With RPBE on rescaled PBEsol geometries, we obtain for adsorbed atomic Br on the (111) surface of Cu (Fm-3m) (unreconstructed, with the B step (close-packed, with a triangular microfacet), on the vicinal (332) surface with terraces 11.7 Å wide, one Br per 7.6 Å of step) (remark: the same calculation in r2SCAN+rVV10 missed its lab check) a step binding energy (most stable step site vs. most stable terrace site, positive if the step is favored) of 0.30 eV, a change in step formation energy per unit length when Br moves from a terrace site to a step site of -39 meV/Å, a log₁₀(θ<sub>step</sub>/θ<sub>terrace</sub>) for the most favorable step and terrace sites in the dilute Boltzmann limit at 25 °C of 5.1, a log₁₀(θ<sub>step</sub>/θ<sub>terrace</sub>) for the most favorable step and terrace sites in the dilute Boltzmann limit at 200 °C of 3.2 and a log₁₀(θ<sub>step</sub>/θ<sub>terrace</sub>) for the most favorable step and terrace sites in the dilute Boltzmann limit at 400 °C of 2.3.

With RPBE on rescaled PBEsol geometries, we obtain for the Al solute atom at the (111) surface of Ir (iridium) (Fm-3m) (aluminum coverage of one atom per 8.1 Å of step, on unreconstructed vicinal (332) with terraces of width 12.5 Å and close-packed B steps exposing triangular microfacets) (remark: the same calculation in r2SCAN+rVV10 missed its lab check) a step binding energy (most stable step site vs. most stable terrace site, positive if the step is favored) of 0.37 eV, a change in step formation energy per unit length when Al moves from a terrace site to a step site of -45 meV/Å, a log₁₀(θ<sub>step</sub>/θ<sub>terrace</sub>) for the most favorable step and terrace sites in the dilute Boltzmann limit at 25 °C of 6.3, a log₁₀(θ<sub>step</sub>/θ<sub>terrace</sub>) for the most favorable step and terrace sites in the dilute Boltzmann limit at 200 °C of 4.0 and a log₁₀(θ<sub>step</sub>/θ<sub>terrace</sub>) for the most favorable step and terrace sites in the dilute Boltzmann limit at 400 °C of 2.8.